Computed values

compound	case	functional	remark	result
amorphous Al2O3 with 7.2 OH per nm²	reaction O-H* + MoCl5 → O-MoCl4* + HCl at a full inhibitor layer of butyl(dimethylamino)dimethylsilane (bound by SiMe2(nBu)(NMe2) + H* → SiC6H15* + C2H7N; 2.7 per nm²), less one molecule per cell,, 1.11 nm² cell	rev-vdW-DF2//r2SCAN+rVV10	not checked against measurements; an unconfirmed saddle; one patch of a glass that a learned potential made; the reference layer relaxed to a lower form; the slab has a lower form	transition-state level, with the zero of energy at the separated reactants 0.14 eV; barrier height measured from the adsorbed state 1.12 eV; transition-state destabilization by the inhibitor (positive if raised), inhibited minus uninhibited surface at their respective best sites 1.15 eV
methyl-terminated amorphous SiO₂ with residual OH (2.8 Si-CH₃ and 1.4 OH per nm²), a model of SiOCH	reaction [C2H3O2]* + Hf(NMe2)4 → NMe2* + [C2H3O2]Hf(NMe2)3 (Hf(NMe2)4 = tetrakis(dimethylamido)hafnium) at a full inhibitor layer of acetic acid (bound by AcOH + OH* → C2H3O2* + H2O; 0.7 per nm²), 1.45 nm² cell	HSE06-D3(BJ)//r2SCAN+rVV10	not checked against measurements; a higher saddle may lie on the way; an unconfirmed saddle; one patch of a glass that a learned potential made; the slab may have a lower form	transition-state level, with the zero of energy at the separated reactants 0.33 eV; barrier height measured from the adsorbed state 1.26 eV
bare ruthenium(0001)	reaction C3H8ClSi* + H2 → SiMe3Cl + H* at a full inhibitor layer of chlorotrimethylsilane (bound by SiMe3Cl → SiC3H8Cl* + ½ H2; 1.9 per nm²), 1.57 nm² cell	RPBE//r2SCAN+rVV10	r2SCAN+rVV10 missed its lab check on layers' densities and losses; a barrierless path may exist; a higher saddle may lie on the way; some of the layer's molecules broke further as it was packed; the reference surface relaxed to a lower form; the surface rearranged as it relaxed	transition-state level, with the zero of energy at the separated reactants 0.28 eV
bare W(110)	reaction Ta(NMe2)5 → Ta(NMe2)4* + NMe2* (Ta(NMe2)5 = pentakis(dimethylamido)tantalum) at a full inhibitor layer of butanethiol (bound by BuSH → C4H9* + S* + ½ H2; 2.7 per nm²), less one molecule per cell,, 1.48 nm² cell	rev-vdW-DF2//r2SCAN+rVV10	not checked against measurements; from a constrained structure, not a true saddle; the inhibitors move aside, over an unknown barrier	transition-state level, with the zero of energy at the separated reactants 0.14 eV; barrier height measured from the adsorbed state 1.23 eV; transition-state destabilization by the inhibitor (positive if raised), inhibited minus uninhibited surface at their respective best sites 2.18 eV